DFT results

Crystal, Space group, Case, Method, Remark, Result
La3CuO6, "Cmc21, no. 36", "neutral O vacancy (site 2 of 4), supercell of 40 atoms", r²SCAN, -, mean outward shift of the defect site's first shell of neighbours 0.533 Å; largest shift of a host atom 0.543 Å
BaRuO3, "P63mc, no. 186", "F dopant on an O site, 8.33% F doping", r2SCAN+SOC, "doubtful: the cells may differ in a second way, such as a distortion that only some of them made, so their differences needn't come from the stated change", density of states within about 0.4 eV of the Fermi level 0.499 states/eV per atom
Ti2WRh(110) slab, "P4/mmm, no. 123", 6.6 Å slab, HSE03, -, density of states within about 0.2 eV of the Fermi level 1.014 states/eV per atom
TlCdCrCl6, "P312, no. 149", -, HSE, -, largest spin moment on one atom 2.887 μB
RuCo3Ge3Si, "R3, no. 146", "neutral Ge-on-Ru antisite, supercell of 32 atoms", rVV10, -, density of states within about 0.4 eV of the Fermi level 0.490 states/eV per atom; net spin moment of the cell 0.000 μB; largest spin moment on one atom 0.001 μB
Ga2Al5P5As2, "Cm, no. 8", -, PET-OMat-S (machine-learned potential), -, bulk modulus 76 GPa
MgMoN2, "P63/mmc, no. 194", "W dopant on a Mo site, site fraction 1/8", r²SCAN, -, calculated widest gap near the Fermi level 0.812 eV; calculated gap between filled and empty levels 0.812 eV
Ta5W, Cmmm, "(010) surface, 13.9 Å film", GGA-PBEsol, -, density of states within about 0.2 eV of the Fermi level 1.205 states/eV per atom